Calculations on orthorhombic Ti3Mo13 (Amm2, #38) with r2SCAN yield a unit-cell parameter a of 6.301 Å, a unit cell dimension b of 8.889 Å and a length of lattice vector c of 8.925 Å.